Within r2SCAN shifted to the HSE06 gap, Li₄CaBi₂ (R3̄m) is found to have a calculated onset above band gap of 0.57 eV, an onset of direct absorption at 10 per μm of 2.16 eV, a direct absorption at 589 nm of 7.8 per μm and an efficiency of an ideal solar cell 0.5 μm thick by direct absorption of 17.6 %. C₁₁H₁₂Cl₄CuN₂ (C2/c) was studied in r2SCAN+rVV10, where its electrons per atom (filled shells, N 2p) equals 2.6, its band centre from the valence band top (filled shells, N 2p) equals -6.45 eV, its electrons per atom (filled shells, H 1s) equals 0.6, its band centre from the valence band top (filled shells, H 1s) equals -6.26 eV, its electrons per atom (filled shells, Cu 3d) equals 9.3 and its band centre from the valence band top (filled shells, Cu 3d) equals -1.79 eV. Within r2SCAN+rVV10, LiTlZrSe₃ (P2₁/m) is found to have a volume of 25 Å³ per atom. Within r2SCAN+rVV10, CsMnUS₄ (P2₁/m) is found to have a magnetisation of 0.38 T and a spin polarisation at Fermi level of 100 %. Pt₆ZnGa (P4/mmm) was studied in r2SCAN, where its energy of formation equals -0.4 eV per atom. Within r2SCAN+rVV10, K4Ta2S11 (P-1) is found to have a hole mass (at 9° from a) of 5.1 m_e, a hole mass (at 7° from the normal to the ac plane) of 7.0 m_e and a hole mass (at 8° from c) of 13 m_e. Within r2SCAN, SrSiTeO₆ (P3̄1c) is found to have a gap slope with pressure of 48.8 meV/GPa, a calculated gap slope with log volume of -5.47 eV, a calculated least direct gap slope with log volume of -5.71 eV and a hydrostatic bulk modulus of 112 GPa. LaRhZnGe₂ (I4̄m2) was studied in r2SCAN, where its reflectance (450 nm) equals 48 %, its reflectance (550 nm) equals 49 %, its reflectance (633 nm) equals 50 % and its reflectance (650 nm) equals 50 %. NH4AlCl4 (I41/a) was studied in r2SCAN+rVV10, where its distance to the next valence band equals 0.00 eV. Within r2SCAN+U, CoCrO₄ (Pnma) is found to have an energy above hull of 63 meV/atom and a density of 3.88 g/cm³. Measurements on CoCrO4 (phase not stated) find a density of 4 g/cm³ (298 K). PaIBr₆ (C2/m) was studied in r2SCAN+rVV10, where its band centre from the valence band top (filled shells, Br 4p) equals -1.70 eV. Within r2SCAN, V₅Mo₃ (Cmmm) is found to have an interband ε2 (0.5 eV) of 71, an interband ε2 (0.75 eV) of 38, an interband ε2 (1 eV) of 30, an interband ε2 (1.25 eV) of 30, an interband ε2 (1.5 eV) of 32 and an interband ε2 (2 eV) of 27.